Computed values

Within r²SCAN ΔSCF on r²SCAN+rVV10 geometries, a surface Mo atom (bonded to O and 10 Mo, and to N of the adsorbate; 1.0 Å below the adsorbate-free surface's top heavy atom) beside intact adsorbed NH3 on p(2×1)-O/Mo(110) (0.5 ML, threefold hollow) (coverage 0.89 per nm²) is found to have a Mo 3d5/2 core-level binding energy (CLBE, Fermi-level reference, aligned to one measured peak) of 228.13 eV, an E_B(Mo 3d5/2) − E_B(substrate Mo 3d5/2) of 0.24 eV, a Mo 3d5/2 initial-state shift vs. the substrate line of 0.39 eV and a final-state (screening) contribution to the Mo 3d5/2 binding energy shift from the substrate line of -0.15 eV.